DFT results

At the strained cells' stresses (r²SCAN+U) level, InO$_4$W (space group #12) (temperature: 600, bands: hse06, carriers: holes, doping: 19) shows a longitudinal modulus M passed to AMSET of 336 GPa.

At the r²SCAN level, SiP4 (space group R-3m) shows an average volume per atom of 14.9 Å^3/atom.

At the r²SCAN+rVV10 level, a BeSc$_2$Si$_3$(30$\bar{3}$1) slab (space group #191) shows an E$_{surf}$ of 1.49 J/m2.

At the r²SCAN level, a MnS$_2$Zn(010) slab (space group #26) shows an ionization potential of 6.08 eV.

At the r²SCAN level, Cd$_4$Li$_5$Sb$_3$Sn (space group #111) shows an average volume per atom of 23.3 Å^3/atom.

At the strained cells' stresses (r²SCAN) level, AgSe (space group #61) (temperature: 300, bands: hse06, carriers: holes, doping: 19) shows a longitudinal modulus M passed to AMSET of 67 GPa.

At the r²SCANh level, GeWO4 (space group P213) shows a computed smallest direct band-gap energy E$_g$,dir of 4.75 eV, a computed SOC-corrected band gap of 4.60 eV and a calculated density of 5.50 g/cm3.

At the HSEsol level, Cr$_4$GeO$_{18}$Ti$_5$ (space group #1) shows a static relative permittivity of 22.9.

According to r²SCAN+rVV10, an O$_4$TiW(112) slab (space group #65) has an E$_{surf}$ of 1.59 J/m2.

According to r²SCAN+rVV10, a Be$_4$MgSe$_5$(510) slab (space group #36) has an E$_{surf}$ of 0.59 J/m2.

At the r²SCAN level, CoAl(BO3)2 (space group R-3) shows a calculated density of 4.29 g/cm3, an energy relative to competing phases of 33 meV atom⁻¹ and a cohesive energy of 6.19 eV/atom.

According to r²SCAN, a La$_2$O$_3$(10$\bar{1}$0) slab (space group #167) has an E$_{surf}$ of 0.98 J/m2.